First-principles data

| Formula | Symmetry | Theory | Incompressibility [GPa] |
|---|---|---|---|
| ScZr2Al | P4/mmm | PET-OMAD-S (machine-learned potential) | 82 |
| CGeSi4Sn2 | Cmm2, no. 35 | PET-MAD-S 1.6 (machine-learned potential) | 86 |
| BaSnPbO3 | Cc | DFT-PBEsol | 34 |
| ordered In0.75Ga0.25As0.25Sb0.75 | R3m, no. 160 | DFT-PBEsol | 47 |
| CuHfP | P-6m2, no. 187 | DFT-PBEsol | 177 |
| ordered Zn2Sn0.5Ge0.5O4 | F-43m, no. 216 | PET-MAD-S 1.6 (machine-learned potential) | 173 |
| BeCd3SeTe3 | Pmm2, no. 25 | PET-OMAD-S (machine-learned potential) | 46 |
| CoIr5Ni3 | P31m | PET-OMat-S (machine-learned potential) | 253 |
| BaLu2O3 | P-3m1 | DFT-PBEsol | 106 |
| ordered LuAl0.5In0.5O3 | P21/c, no. 14 | MACE-MPA-0+D3(BJ) (machine-learned potential) | 187 |
| O3SrZn2 | Immm, no. 71 | rigid-ion Morse (force field) | 125 |
| Mo2TaTiW4 | P-4m2, no. 115 | DFT-PBEsol | 271 |
| CaPb2Te3 | Immm | PET-OMat-S (machine-learned potential) | 38 |
| Al5PtZn | P4/mmm, no. 123 | MACE-MPA-0 (machine-learned potential) | 93 |
| palladium(II) sulfide | P42/mmc, no. 131 | DFT (r2SCAN) | 111 |
| In2AsSb | R-3m | DFT (r2SCAN) | 62 |
| Al2Cd2Se3Te2 | P-3m1, no. 164 | rVV10 | 34 |
| zinc blende copper(II) oxide | - | DFT-PBEsol | 161 |
| LaY3O8 | Cm | DFT-PBEsol | 118 |
| AgAu2Cu5 | Cmmm, no. 65 | EAM (force field) | 120 |
| Pb5S4Se2Sn | P-3m1, no. 164 | DFT-PBEsol | 58 |
| orthorhombic iron ditelluride | - | DFT-PBEsol | 111 |
| Au4BiCa4Sb3 | P-43m, no. 215 | hybrid DFT (HSE06) | 61 |
| CsH6IrPb | P3m1, no. 156 | DFT-PBEsol | 20 |